tin(IV) sulfide (SnS$_{2}$), sheet, both in-plane lattice constants changed by +3% by PET-MAD-S 1.6 (machine-learned potential) -> lowest zone-centre optic mode frequency (negative when imaginary) 188.3 cm^-1
hcp cobalt in P6$_{3}$/mmc, +2.4% equibiaxial strain in (0001) by r2SCAN (remark: doubtful: the result may have an error that comes from the set-up or the analysis) -> lowest zone-centre optic mode frequency (negative when imaginary) -224.6 cm^-1
silicon (Si) in Ia$\bar{3}$ by WC -> lowest zone-centre optic mode frequency (negative when imaginary) 151.9 cm^-1
Hf$_{2}$Pd in I4/mmm by PBEsol -> lowest zone-centre optic mode frequency (negative when imaginary) 114.8 cm^-1